Calculated properties

Within DFT-LDA, Au₃BaSr (space group No. 38) (remark: doubtful: it includes the strain energy of another functional's geometry) is found to have an energy relative to the composition-weighted average of Ba₂Au₃ and Sr₂Au₃ in their Cmcm forms of 7.143 meV per atom.
Within DFT-LDA, Ba3SrAu6 (space group Amm2) (remark: doubtful: it includes the strain energy of another functional's geometry) is found to have an energy relative to the composition-weighted average of Ba₂Au₃ and Sr₂Au₃ in their Cmcm forms of 20.20 meV per atom.